| Formula | System | Functional | Remark | Second-intermediate free energy referenced to the free reactants (adduct, 25 °C) [kJ mol⁻¹] | Free energy of the third transition state (Si-O bond breaking) with respect to the isolated reactants at 25 °C [kJ mol⁻¹] |
|---|---|---|---|---|---|
| aqueous Si–O hydrolysis (cluster: Si(OSiH$_{3}$)$_{2}$Cl-OSiH$_{3}$, model for: SiO$_{2}$, reagent: H2O, assisting species: H$_{3}$PO$_{4}$) | 3 further explicit waters, etchant at 1 mol/L, associative path | LC-ωPBE-D3(BJ)/SMD//B3LYP-D4 | this method missed its lab check | 44.0 | 57.2 |